First-principles data

Calculations on gaseous MoOCl(OEt)⁺ (doublet, cation of: chloro(ethoxo)oxomolybdenum) with ωB97X-D3(BJ) yield a shortest central atom–ligand distance d(Mo–O) of 1.631 Å, a center-to-ligand d<sub>max</sub>(Mo–O) of 1.766 Å, a R_Mo–Cl of 2.190 Å, a smallest Cl–Mo–O valence angle of 113 deg, a maximum Cl–Mo–O valence angle of 117 deg and an O–Mo–O valence angle of 112 deg.
With ωB97X-D3(BJ), we obtain for gaseous MoO2(OiPr)⁻ (singlet, anion of: isopropoxodioxomolybdenum) a shortest central atom–ligand distance d(Mo–O) of 1.715 Å, a center-to-ligand d<sub>max</sub>(Mo–O) of 1.913 Å, an O-Mo-O bond angle (min.) of 118 deg and a maximum O-Mo-O angle of 122 deg.
With ωB97X-D3(BJ), we obtain for gaseous MoO2Cl(OtBu) (name: (tert-butoxo)chlorodioxomolybdenum) a shortest central atom–ligand distance d(Mo–O) of 1.670 Å, a center-to-ligand d<sub>max</sub>(Mo–O) of 1.833 Å, a R_Mo–Cl of 2.266 Å, a smallest Cl–Mo–O valence angle of 109 deg, a maximum Cl–Mo–O valence angle of 110 deg and an O-Mo-O bond angle (min.) of 108 deg.
With ωB97X-D3(BJ), we obtain for gaseous Mo(O2CH)2⁻ (sextet, rearranged, anion of: bis(formato)molybdenum) (remark: a ground state's spin is unsure) a smallest Mo–O separation of 2.151 Å.
With ωB97X-D3(BJ), we obtain for gaseous MoO(OH)2⁺ (doublet, cation of: dihydroxooxomolybdenum) a shortest central atom–ligand distance d(Mo–O) of 1.629 Å, a center-to-ligand d<sub>max</sub>(Mo–O) of 1.798 Å, an O-Mo-O bond angle (min.) of 114 deg and a maximum O-Mo-O angle of 118 deg.
Calculations on gaseous MoO2Cl(OH)⁻ (doublet, anion of: chloro(hydroxo)dioxomolybdenum) with ωB97X-D3(BJ) yield a shortest central atom–ligand distance d(Mo–O) of 1.708 Å, a center-to-ligand d<sub>max</sub>(Mo–O) of 1.957 Å, a R_Mo–Cl of 2.384 Å, a smallest Cl–Mo–O valence angle of 89 deg, a maximum Cl–Mo–O valence angle of 113 deg and an O-Mo-O bond angle (min.) of 111 deg.
With ωB97X-D3(BJ), we obtain for gaseous MoO2(OH)⁺ (singlet, cation of: hydroxodioxomolybdenum) a shortest central atom–ligand distance d(Mo–O) of 1.641 Å, a center-to-ligand d<sub>max</sub>(Mo–O) of 1.811 Å, an O-Mo-O bond angle (min.) of 106 deg and a maximum O-Mo-O angle of 112 deg.
Calculations on gaseous [Mo(OMe)4]2 with PBE0-D3(BJ) (remark: a ground state's spin is unsure) yield a closest Mo-O separation between the central atom and its ligands of 1.877 Å, a r<sub>max</sub>(Mo–O), central atom to ligand of 2.190 Å, a q<sub>IAO</sub> of the central Mo of 1.57 e, a net atomic charge of the central molybdenum atom by Bader partitioning of 2.29 e and a separation of the two central atoms of 3.245 Å.